Computed values

- TlYSe2 (space group #194), +2% biaxial strain parallel to (0001), zero out-of-plane strain: r²SCAN energy relative to the unstrained cell 7.096 meV/atom, mean in-plane stress, positive in tension 1.877 GPa
- Co3KCs2Se6 (space group #12), (100) biaxial strain, ε = +2.4%: GGA-PBEsol energy relative to the unstrained cell 6.513 meV/atom, mean in-plane stress, positive in tension 1.885 GPa
- TiZrPb2O6 (space group #8), -4.5% biaxial strain parallel to (010), zero out-of-plane strain: GGA-PBEsol energy relative to the unstrained cell 55.64 meV/atom, mean in-plane stress, positive in tension -16.40 GPa
- Ca3Sb2S4Te2 (space group R-3m), -1.5% biaxial strain in the (0001) plane: rVV10 energy relative to the unstrained cell 3.613 meV/atom, mean in-plane stress, positive in tension -1.462 GPa
- Au9Pt2Ni (space group #12), +3% biaxial strain parallel to (001), zero out-of-plane strain: EAM (force field) energy relative to the unstrained cell 30.51 meV/atom, mean in-plane stress, positive in tension 9.124 GPa
- Mg2BaO3 (space group #71), -2.25% biaxial strain parallel to (010), zero out-of-plane strain: GGA-PBEsol energy relative to the unstrained cell 11.77 meV/atom, mean in-plane stress, positive in tension -6.630 GPa
- CdHfN2 (space group R-3m), -1.6% biaxial strain in the (0001) plane: r²SCAN+SOC energy relative to the unstrained cell 9.507 meV/atom, mean in-plane stress, positive in tension -7.681 GPa
- 1T-PdSe2 (space group P-3m1), +1% uniaxial strain along [0001]: MACE-MPA-0 (machine-learned potential) energy relative to the unstrained cell 0.206 meV/atom, uniaxial stress, positive in tension 0.310 GPa